Formula & Space group & System & Method & Remark & Result \\
\hline
aqueous conversion of [Mo(OH)3(H2O)3]⁺ (distorted octahedral, triplet) to [MoO(OH)(H2O)4]⁺ (octahedral, singlet) & - & stoichiometry completed with H₂O(l) & LC-ωPBE-D3(BJ)/SMD//B3LYP-D4 with no outer waters & not checked against measurements & standard ΔG at 25 °C 23.2 kJ/mol \\
the gas-phase dissociative electron attachment e⁻ + ZrMe4 → ZrMe3⁻ + CH3 & - & - & B2GP-PLYP-D3(BJ)//ωB97X-D3(BJ) & not checked against measurements & thermochemical threshold E$_{th}$(0 K) 2.64 eV \\
amorphous In-Ga-Zn-O (In:Ga:Zn = 2:1:2) & - & Ga atom (neighbours O at 1.84, 1.87 and 1.87 Å; H at 1.57 Å; nearest metal In at 3.01 Å; 1.57 Å from the defect) at an O vacancy holding one H (charge +1; as H on metal; the missing O was bonded to 2 Ga and 1 Zn; nearest metals Ga at 1.8 Å, Zn at 2.1 Å, Ga at 2.3 Å, Zn at 2.9 Å and In at 3.2 Å) & HSE06 ΔSCF on r2SCAN geometries & not checked against measurements; a learned potential made the glass; without the cell's charged background, about 0.2 eV higher per unit of positive charge & Ga 2p core-level shift (CLS) from the mean Ga binding energy in the pristine film 0.14 eV \\
Rh & Fm-3m & - & PBEsol on rescaled r2SCAN geometries & not checked against measurements & bulk ballistic conductance per unit area along [001] at 300 K 2.39 ×10¹⁵ S/m² \\
initially bare α-Al2O3(0001), after replacing 7.3 O per nm² by 2 Cl each & - & removal of one surface atom as AlCl3(g), 1.37 nm² cell & rev-vdW-DF2//r2SCAN+rVV10 & not checked against measurements; a rebuilt layer, which a real surface needn't reach; an upper bound & energy required for removal at the least strongly held site found, any ligands being taken from the surface 1.24 eV \\
adatom of boron on the (111)-oriented aluminum surface & - & B coverage 2.0 atoms/nm², lowest-energy site & rev-vdW-DF2 & this method missed its lab check on pure metals; a whole plane shifted sideways, so it may depend on the slab's size & energy change on dissociating gaseous BH$_3$ into one B adatom and 3/2 H$_2$(g) (negative if energy is released) 0.18 eV \\
SrAg$_4$Sb$_2$ & R-3m & structure optimized with r2SCAN & PBEsol + Boltzmann transport with a constant mean free path & not checked against measurements & orbital magnetoresistance with the field perpendicular to the current (three-axis average, field × mean free path = 100 T nm) 1.3 %; orbital magnetoresistance with the field perpendicular to the current (three-axis average, field × mean free path = 1000 T nm) 49 %; longitudinal Lorentz-force magnetoresistance Δρ/ρ$_0$ (three-axis mean, B × mean free path = 100 T nm) 0.50 %; longitudinal Lorentz-force magnetoresistance Δρ/ρ$_0$ (three-axis mean, B × mean free path = 1000 T nm) 16 % \\
a free-standing (10-10) film of 6 cation layers cut from wurtzite (P63mc) ZnO & - & 2×1 cell, with 1 NH3 taken up on each face per 34 Å² cell & r2SCAN+rVV10 & the same calculation in HSE06 missed its lab check; sensitive to the arrangement of H; the k-mesh can miss a band edge & IP (bulk VBM, higher-vacuum-level side) 4.08 eV; IP (bulk VBM, lower-vacuum-level side) 4.06 eV \\
amorphous phase of InGaZnO$_4$ (270 K/ps quench) & - & In atom (with a share of the trapped electrons; neighbours O at 2.12, 2.13, 2.14 and 2.18 Å; nearest metal In at 3.08 Å; 1.67 Å from the defect) at an O vacancy (charge 0; the missing O was bonded to 2 In and 1 Ga; nearest metals In at 1.7 Å, In at 1.8 Å, Ga at 2.4 Å, Ga at 3.5 Å and In at 3.7 Å) & r2SCAN ΔSCF & not checked against measurements; a learned potential made the glass; includes a lasting rearrangement of the glass & In 3d core-level shift (CLS) from the mean In binding energy in the pristine film -0.17 eV \\
an N vacancy near the interface of SiO2 on the polar faces of GaN & - & 3.9 Å into the GaN from interface 1, the Ga face, (0001), of GaN against SiO2, at a site bonded to 4 Ga & HSE06 & one site in one model; shallow levels aren't counted & equilibrium charge state with E$_F$ = E$_{VBM}$ of GaN 3 e; stable defect charge state at E$_F$ = E$_C$ of GaN -1 e \\
the aqueous cleavage of the Ti-O bond of Ti(OH)3-OTi(OH)3 (a cluster model of TiO2) by NH2OH (by its O) & - & 3 further explicit waters, etchant at 1 mol/L, direct path with no adduct & ωB97M-V/C-PCM//B3LYP-D4 & this method missed its lab check; the change with temperature is unreliable; rough, as its top isn't a saddle; a lower path may exist; the metal has fewer neighbors than in many solids, so may react far more easily than its film; the metal may hold too few waters; ωB97M-V's barriers on metals are below measured ones; forms with a further bridge, which can be much lower, were left out & log10 of the reaction rate per bond in 1/s from the Eyring equation at 80 °C with 1 M etchant 4.4 \\
amorphous TiO$_2$ with 4.1×10¹⁴ OH/cm² & - & reaction O-H* + Ru(PhEt)(Et-chd) → O-Ru(PhEt)(Et-chd·H)* (Ru(PhEt)(Et-chd) = (1-ethyl-1,4-cyclohexadiene)(ethylbenzene)ruthenium), cell footprint 1.46 nm² & rev-vdW-DF2//r2SCAN+rVV10 & r2SCAN+rVV10 missed its lab check on barriers; a higher saddle may lie on the way; a lower path may exist; crowded by its periodic images; one patch of a glass that a learned potential made; the saddle covers only part of the step & energy barrier with respect to the adsorbed state 0.78 eV \\
P42/nmc tetragonal Hf$_{0.5}$Zr$_{0.5}$O$_2$, Yb on 12.5% of cation sites, compensating O vacancies on 3.12% of O sites & - & 0 GPa, Hf$_{14}$Zr$_{14}$Yb$_4$O$_{62}$ quasirandom supercell, single configuration & r2SCAN & the same calculation in r2SCAN+rVV10 missed its lab check & relative energy with respect to the ferroelectric Pca2_1 phase -6.1 meV per formula unit \\
2H-AlN & - & Pt$_\text{Al}$ & HSE06 & spin-orbit coupling matters here, and is left out; less sure for a partly filled d or f shell; the host's gap may be too narrow & E(2−/−) - E$_{VBM}$ 3.59 eV; E$_{CBM}$ - E(2−/−) 2.01 eV; E(3−/2−) - E$_{VBM}$ 4.30 eV; E$_{CBM}$ - E(3−/2−) 1.29 eV \\
clean Si(001)-2×1 capped by two atomic layers of Ge & - & reaction Ge2H6(g) → GeH3* + GeH3* (dissociative adsorption; the two halves go to facing atoms of two dimer rows) at whichever two nearby dimer atoms give the lowest path (bare Ge and bare Ge), cell cross-section 2.36 nm² parallel to the surface & HSE06-D3(BJ)//r2SCAN+rVV10 & r2SCAN+rVV10 missed its lab check on barriers & activation energy with respect to the adsorbed reactant 0.63 eV; E$_{TS}$ relative to separated reactants -0.17 eV; barrier for the reverse reaction 1.41 eV; overall kinetic barrier (largest cumulative energy climb between any state and a later one) 0.63 eV \\
YIrGe & Pnma & r2SCAN structure, axes b < a < c & PBEsol + Boltzmann transport with a constant relaxation time & the same calculation in r2SCAN missed its lab check on Hall coefficients for a constant mean free path; the mean Hall coefficient's sign depends on the scattering that is assumed & normal Hall coefficient at 295 K (low field along a, negative for n-type conduction) 4.00 ×10⁻¹⁰ m³/C; low-field Hall coefficient R$_0$ for H ∥ b at T = 295 K 1.37 ×10⁻¹⁰ m³/C; ordinary Hall resistivity per unit field ρ$_H$/B at 295 K for weak B along c (negative for electron-like conduction) -3.17 ×10⁻¹⁰ m³/C; ordinary Hall effect (OHE) coefficient averaged over orientations at 295 K (weak field, negative for electrons) 0.733 ×10⁻¹⁰ m³/C \\
4H-SiC & P63mc & B on Si's site next to interstitial H, 4H polytype, charge -1, spin 1/2, on the hexagonal site of Si, about C3v symmetry, nucleus: C with 1 H at 1.09 Å and 3 Si at 1.85 Å, 2.8 Å from the atom with the most spin & HSE06 & - & ¹³C hyperfine tensor eigenvalue with the smallest absolute value 26.1 MHz; principal ¹³C hyperfine coupling constant of intermediate magnitude 26.1 MHz; largest-magnitude principal value of the ¹³C hyperfine tensor 36.1 MHz; core-polarization contribution to the ¹³C isotropic hyperfine coupling constant -3.12 MHz \\
an isolated pair of neutral N and Mn atoms & - & lowest electronic state found, relative to the separate atoms & scalar-relativistic ωB97M-V & not checked against measurements & interatomic potential energy U(r) at r = 0.4 Å 734.2 eV; interatomic potential energy U(r) at r = 0.45 Å 533.4 eV; interatomic potential energy U(r) at r = 0.5 Å 386.5 eV; interatomic potential energy U(r) at r = 0.6 Å 201.8 eV; interatomic potential energy U(r) at r = 0.7 Å 105.8 eV; interatomic potential energy U(r) at r = 0.8 Å 56.41 eV \\
diamond cubic Si & Fd-3m & Al on Si's site next to a vacancy of Si, charge +1, atom: Al with 6 Si at 2.77 to 2.83 Å, part of the defect & r2SCAN ΔSCF & such values missed their lab check, which had only other elements; HSE06 may give another structure; one k-point can split like atoms by about 0.3 eV & initial-state term of ΔE$_B$(Al 2p) (reference: Al on the Si site, defect charge -1) 2.32 eV \\
SiO$_2$ with an amorphous structure & - & one H2 molecule & r2SCAN on r2SCAN+rVV10 geometries & not checked against measurements; a learned potential made the glass; in some cells one of the path's saddles is unconfirmed, so the barrier may be too low & median permeation activation energy E$_P$ (5 cells, maximum along the most favorable pathway through the glass, measured from the free gas) 0.37 eV; median percolation barrier for diffusion through 5 glass cells, each measured from its deepest site 0.41 eV \\
Hf single atom + V_S(top) in free-standing 1H-WS$_2$ monolayer & - & at the energy maximum along the penetration reaction coordinate & r2SCAN+rVV10 & - & distortion energy of the sheet 8.27 eV \\
reaction MoHCp2* → MoCp2* + H* on Mo(110) & - & - & harmonic transition-state theory on rev-vdW-DF2 & this method missed its lab check on barriers & lg(k$_{fwd}$/s⁻¹) at 200 °C 12.2; lg(k$_{fwd}$/s⁻¹) at 300 °C 12.3; lg(k$_{fwd}$/s⁻¹) at 400 °C 12.4; 300 °C reverse rate constant per site at unit coverages, log10(k/s⁻¹) 11.1 \\
CoSi$_2$ & Fm-3m & Co$_\text{i}$ & RPBE & the same calculation in r2SCAN missed its lab check on diffusion in compounds & migration energy 2.29 eV; activation energy for diffusion (formation + migration), stoichiometric crystal at 300 °C 2.91 eV \\
OSG (SiCOH) with two methyl groups per three Si atoms (modeled as Si$_{27}$C$_{18}$O$_{45}$H$_{54}$) & - & reaction Si-O + H2O → Si-OH + H-O of one molecule with one Si-O bond, at one 1.64 Å bond picked for a low product, with the attacked Si bonded to 3 O and 1 C, and the leaving O to 2 Si at an angle of 140° to the bond, with the molecule beside it, before it reacts & r2SCAN+rVV10 & the glass is a bond-switching model & distance between the attacked Si and the leaving O 1.64 Å; interatomic distance from the attacked Si center to the O of the reacting molecule 4.19 Å; r(O_mol···H_transferred) 0.97 Å; O···H distance (leaving atom to transferred atom) 4.90 Å \\
Ir & Fm-3m & F$_\text{Ir}$ & r2SCAN & - & relaxation volume V$_{rel}$ calculated with a supercell of 216 lattice sites -1.4 Å^3; d$_{min}$(defect–Ir) 2.35 Å; off-center displacement of the F defect atom 0.55 Å; QTAIM charge of the F defect atom -0.66 e \\
atomic F on the Pd(100) surface & - & 1.6 F atoms/nm², most stable site & rev-vdW-DF2 & this method missed its lab check on pure metals & adsorption energy (F taken from gaseous HF minus ½ H2, negative if exothermic) 0.21 eV \\
short-circuited Pt(111)/wurtzite Al$_{0.67}$Sc$_{0.33}$N(0001)/Pt(111) capacitor & - & 8 cation planes thick, ordered alloy with zigzag chains of the rarer cation, fcc Pt strained to fit the film, abrupt single-domain model, with Mg in place of all the outermost cations at its top interface, polarized away from the top interface & RPBE on r2SCAN+rVV10 geometries & the same calculation in HSE06 missed its lab check & Φ$_n$ (P pointing away from the interface) 1.89 eV; electron Schottky barrier height with polarization pointing toward the interface 1.88 eV; E$_F$ − E$_V$ at the interface that the polarisation points away from 1.04 eV; φ$_{Bp}$ at the interface where P points from the film into the electrode 1.04 eV \\
gaseous ZrCl2(OiPr) & - & name: dichloro(isopropoxo)zirconium & ωB97M-V//ωB97X-D3(BJ) & not checked against measurements & first vertical ionization energy 7.25 eV; IE_ad 7.01 eV; electron affinity at the fixed neutral geometry 0.83 eV; electron affinity E(optimized neutral) − E(optimized anion) 0.94 eV; VDE (anion) 0.99 eV \\
hydroxylated monoclinic HfO2(-111), with 2.3 terminal OH and 2.3 bridging OH per nm² & - & O atom (bonded to C and Si; accepting an H bond from O) of intact adsorbed Si(nPr)(OMe)3, coverage 0.76 per nm² & PBEsol ΔSCF on r2SCAN+rVV10 geometries & its lab check passed, but had no case like this & O 1s core-electron binding energy (CEBE) from the adsorbate-free substrate's vacuum level on a scale anchored to one measured line 537.33 eV; O 1s chemical shift referenced to the substrate's own O 1s line 1.99 eV \\
amorphous In-Ga-Zn-O (In:Ga:Zn = 1:3:2) & - & Zn atom (neighbours O at 1.91, 2.01 and 2.05 Å; H at 1.64 Å; nearest metal Ga at 3.00 Å; 1.64 Å from the defect) at an O vacancy holding one H (charge -1; as H on metal; the missing O was bonded to 1 In, 1 Ga and 1 Zn; nearest metals Zn at 1.5 Å, Ga at 1.6 Å, In at 2.4 Å, Ga at 3.1 Å and Zn at 3.3 Å) & r2SCAN & not checked against measurements; a learned potential made the glass; the structure isn't a minimum in HSE06; metals trap two of the electrons, and in HSE06 such forms are almost never as stable as charge +1; without the cell's charged background, about 0.2 eV higher per unit of positive charge; with the core hole its sign may differ & initial-state contribution to the Zn 1s binding energy shift from the average over Zn atoms in the defect-free film 0.09 eV; initial-state Zn 1s core-level binding energy shift relative to the same atom in the defect-free structure 0.20 eV \\
the aqueous cleavage of the Si-O bond of Si(OSiH3)(OH)2-OSiH3 (a cluster model of SiO2) by H2SO4 & - & 3 further explicit waters, etchant at 1 mol/L, its parts already together, associative path & ωB97M-V/SMD//B3LYP-D4 & this method missed its lab check & free energy of activation ΔG$_{act}$ (25 °C, max. rise from reactants or any prior minimum) 70.3 kJ/mol; base-10 logarithm of the per-bond Eyring rate in s⁻¹ at 25 °C and a pre-associated etchant concentration of 1 mol L⁻¹ 0.5 \\
conversion of Ti(CH$_3$)Cl$_3$* + H* to TiCl$_3$* + CH$_4$* on the Si termination of C49-TiSi$_2$(021) (cell axes a < c < b) & - & - & harmonic transition-state theory on rev-vdW-DF2 & this method missed its lab check on barriers; the surface itself rearranges; DFT didn't follow the whole path & 300 °C reverse rate constant per site at unit coverages, log10(k/s⁻¹) -3.1 \\